According to LDA, PdSnIn2 (space group Cmmm) (remark: doubtful: it relaxed to a cell whose proportions differ from the given one's by over 8%) has a ΔE_f of -0.11 eV/atom.